Simulation summary

Within r2SCAN with semicore states, an O atom (bonded to 2 Ga and 2 Zn at 1.88 to 2.08 Å) in am-InGaZnO4 (no defects, quench #4) (remark: such values missed their lab check; a learned potential made the glass) is found to have an electric quadrupole coupling constant C_Q of the O-17 nucleus of 2.31 MHz.